Simulation summary

ScTe5 (space group Cm); r2SCAN+rVV10; avg. Im ε_inter for λ from 800 to 2500 nm: 11
ScZrPd4Ga2 (space group P-6m2); DFT (r2SCAN); ε_2^inter(0.5 eV): 76; ε_2^inter(0.75 eV): 32; ε_2^inter(1 eV): 22; ε_2^inter(1.25 eV): 15; ε_2^inter(1.5 eV): 12; ε_2^inter(2 eV): 8.4
Y4ZnSeS2 (space group P2/m); DFT (r2SCAN); ε_1 at 633 nm: -2.5; imaginary relative permittivity (2nk) at 633 nm: 10
InTiTaO6 (space group P-31c); hybrid DFT (HSE06); calculated band gap: 4.22 eV